Task: estimate the DFT-PBE result for neutral V_Se (site 5 of 5) in trigonal SSe₅Zn₆ (space group P3m1, trigonal) (36 atoms per supercell, pure elements as reference) (remark: doubtful: it includes the strain energy of another functional's geometry).
Answer: E_form 2.88 eV